DFT-r2SCAN gives C14 Laves phase NbFe2 in P63/mmc a largest local moment of 2.61 μB, a saturation magnetisation μ_0M_s of 1.26 T, an unsigned degree of spin polarisation at E_F of 44 % and an E(lowest non-FM order) − E(FM) of 25 meV per magnetic atom.